Computed values

Task: estimate the DFT (r2SCAN) result for the (001) facet of tetragonal HgCd₂ in No. 139 (13.0 Å film).
Answer: electron work function 3.87 eV

Q: What does DFT (PBEsol) give for the (110) facet of cubic HfFe₂Ge in No. 225 (4.2 Å film)?
A: The electron work function is 3.94 eV.

Q: What does DFT (r2SCAN) give for the (001) surface of PdAg2 in Pnma (4.5 Å film) (remark: doubtful)?
A: The electron work function is 4.65 eV.

Task: estimate the DFT (PBEsol) result for the (101̄1) facet of hexagonal Au₃Ag₂In₃ in No. 193 (11.0 Å film).
Answer: electron work function 4.44 eV

Task: estimate the DFT (PBEsol) result for the (112̄0) facet of hexagonal LaHfAu₂Ga₂ in No. 187 (8.9 Å film).
Answer: electron work function 4.27 eV

Task: estimate the rev-vdW-DF2 result for a 2D sheet of monoclinic Hf₃S₄Te₂ in No. 12 (2 layers).
Answer: electron work function 5.09 eV

Q: What does mBEEF give for the (100) surface of CaRhSi in P4/nmm (8.2 Å film)?
A: The electron work function is 3.50 eV.

Task: estimate the TM result for the (010) facet of orthorhombic Pt₅Sn in No. 65 (11.9 Å film).
Answer: electron work function 5.39 eV

Task: estimate the HSE03 result for the (010) facet of monoclinic PtNi₂Cu₃ in No. 8 (7.8 Å film) (remark: doubtful).
Answer: electron work function 4.27 eV

Q: What does DFT (PBEsol) give for a film, in (100) orientation, of Hf₃Si (about 11 Å thick, with Mn for the outermost Hf)?
A: The electron work function is 4.01 eV.

Q: What does DFT (r2SCAN) give for the (100) surface of CaNi2Ga2 in I4/mmm (6.1 Å film)?
A: The electron work function is 3.99 eV.

Task: estimate the rSCAN result for the (11-20) surface of Bi2Sb2Te3 in R-3m (4.4 Å film) (remark: doubtful).
Answer: electron work function 4.33 eV

Task: estimate the DFT (r2SCAN) result for the (001) facet of orthorhombic YPt₂Ge in No. 62 (8.3 Å film).
Answer: electron work function 3.72 eV

Q: What does hybrid DFT (HSE06) give for the (100) surface of AgAl in P4/mmm (12.8 Å film)?
A: The electron work function is 4.11 eV.

Task: estimate the HISS result for the (112̄0) facet of trigonal Pd₂CuIn in No. 156 (7.3 Å film).
Answer: electron work function 4.40 eV

Task: estimate the DFT (r2SCAN) result for the (10-11) surface of Ti6Ni7 in R-3m (4.0 Å film).
Answer: electron work function 4.07 eV

Task: estimate the DFT (PBEsol) result for the (110) facet of tetragonal Ta₅VMo₄ in No. 123 (6.8 Å film).
Answer: electron work function 4.79 eV

Q: What does DFT (PBEsol) give for the (110) surface of Y2CuGa in P4/mmm (4.9 Å film)?
A: The electron work function is 3.27 eV.

Q: What does DFT (PBEsol) give for a (110) film of HfPt2Au (about 12 Å thick)?
A: The electron work function is 4.90 eV.

Q: What does hybrid DFT (HSE06) give for the (100) facet of tetragonal Zr₂WGe₂ in No. 127 (13.6 Å film)?
A: The electron work function is 4.03 eV.

Q: What does hybrid DFT (HSE06) give for the (001) facet of triclinic Ti₂TaNb₃ in No. 2 (13.8 Å film)?
A: The electron work function is 4.74 eV.

Task: estimate the DFT (r2SCAN) result for the (100) facet of tetragonal Sc₄TiN₄ in No. 87 (3.5 Å film).
Answer: electron work function 2.40 eV

Task: estimate the DFT (r2SCAN) result for the (100) surface of TiV2Mn in Immm (5.8 Å film) (remark: doubtful).
Answer: electron work function 3.76 eV

Task: estimate the hybrid DFT (HSE06) result for the (100) facet of orthorhombic V₅Ir in No. 65 (8.5 Å film).
Answer: electron work function 4.93 eV